Calculated properties

Cd2Hg2STe3 (space group Cm), (010) surface, 4.5 Å film; GGA-PBEsol; theoretical Eg^dir 1.593 eV
(112̄0)-oriented Zn₄BeS₃Te₂ surface (space group R3m), 7.9 Å thick; LDA; theoretical Eg^dir 1.809 eV